DFT results

## ordered Mg$_{0.5}$Zn$_{0.5}$S (P$\bar{4}$m2), +1.5% biaxial strain in the (001) plane
GW (G0W0@HSE06) results
calculated smallest direct gap: 4.512 eV

## CTe$_{2}$ (carbon ditelluride) (Pbcn)
HSE06+D3 results
calculated smallest direct gap: 1.601 eV

## InB2Al4N7 (R3m)
r²SCAN-L results
calculated smallest direct gap: 1.211 eV

## K$_{3}$SbO$_{4}$ (P$\bar{4}$3n), -4.5% biaxial strain in the (001) plane, other dimensions held
BLYP+D3 results
calculated smallest direct gap: 3.064 eV

## NaO$_{4}$Cl (P4$_{2}$/nmc)
PBE0@PBE results
calculated smallest direct gap: 7.880 eV

## Sr2CdZnO2S2 (P3m1)
SCAN+rVV10 results
calculated smallest direct gap: 2.542 eV

## Sr2CuO2I (R-3m)
HSE06 results
calculated smallest direct gap: 4.215 eV

## CaGe$_{4}$O$_{9}$ (C2), +1% biaxial strain in the (010) plane, other dimensions held
PBEsol results
calculated smallest direct gap: 3.092 eV

## C7H9NO2Se (P1)
r2SCAN results
calculated smallest direct gap: 4.406 eV

## CF$_{5}$NS$_{2}$ (P$\bar{1}$), +2% biaxial strain in the (100) plane
HSE06+D3 results
calculated smallest direct gap: 4.833 eV

## thortveitite-type zinc pyrovanadate, -3% biaxial strain in the (001) plane
HSEsol results
calculated smallest direct gap: 3.971 eV

## CuSc2AlO5 (P3m1)
B3LYP results
calculated smallest direct gap: 1.948 eV
median energy of the optical transitions: 9.593 eV

## tetragonal CaTiO3 (I4/mcm), +1.5% uniaxial strain along [110]
GW (G0W0@HSE06) results
calculated smallest direct gap: 4.337 eV
experiment: unstrained CaTiO3 (orthorhombic perovskite, Pnma): smallest direct gap 3.5 eV (Gamma-Gamma, approximate)

## AlInCu$_{2}$O$_{4}$ (P2/m), +0.5% biaxial strain in the (100) plane
HSE06 results
calculated smallest direct gap: 2.187 eV

## SnCl$_{3}$Br (Pmn2$_{1}$), at 1 GPa
LDA results
calculated smallest direct gap: 2.757 eV

## Zn6S3SeTe2 (Cm)
PBE0 results
calculated smallest direct gap: 2.295 eV